RbEu2I5 (space group P2_1/c) by r²SCAN+U → Curie transition temperature 1.6 K, T_ord (mean field) 2.9 K, asymptotic Curie temperature 2.9 K, bandwidth of the spin-wave dispersion 0.38 meV, spin-wave stiffness 0.48 meV Å², exchange stiffness parameter 0.01 pJ/m
CaLa2Ni2Pt7 (space group R-3m) by r²SCAN → principal component of the electric field gradient at the lanthanum site 0.38 ×10²¹ V/m²
Ba2MnS3F2 (space group Pnma) by r²SCAN shifted to the HSE06 gap → 589 nm absorption coefficient due to k-conserving transitions 12 per μm
alpha-PbO2-type stannic oxide, chlorine replacing oxygen (Cl_O), growth conditions most conducive to defect formation by r²SCAN with HSE06 band edges (remark: further charges may be stable) → formation energy with the Fermi level at midgap 0.89 eV
C16H17N3O4 (space group P-1), hydrogen vacancy (V_H), lattice site 2i, frac. coords [0.19, 0.44, 0.7] by r²SCAN+rVV10 with HSE06 band edges → (+/0) CTL above the VBM 0.69 eV, (+/0) CTL below the CBM 1.91 eV
Mg6IrBi2 (space group Immm), 193Ir Mössbauer spectrum by r²SCAN+rVV10 → Ir quadrupole splitting -3.55 mm/s, principal component of the electric field gradient at the iridium site -22.5 ×10²¹ V/m², iridium electric field gradient (EFG) asymmetry parameter 0.37
rutile TiO2 (space group P42/mnm), Nb on Ti's site, in the growth that favours it most by r²SCAN with HSE06 band edges (remark: further charges may be stable) → formation energy with the Fermi level at midgap -1.19 eV
Zr4CoGa (space group P4/mcc) by r²SCAN (remark: elastically unstable) → C44 38.9 GPa, C66 -8.9 GPa